The etch step (*O)2Si(OH)2 + HF(g) → (*O)2SiF(OH) + H2O(g) (HF replacing OH) on amorphous SiO₂ with a surface OH concentration of 4.1 × 10¹⁴ cm⁻² (at a site where one Si atom starts bonded to O at 1.60, O at 1.63, O at 1.64, O at 1.64 Å, 1.45 nm² cell) was studied in rev-vdW-DF2//r²SCAN+rVV10 (remark: r2SCAN+rVV10 missed its lab check on barriers; one patch of a glass that a learned potential made; one site of one small amorphous model; the surface is metastable, as it has a lower form), where its activation barrier (from the adsorbed state) equals 0.99 eV.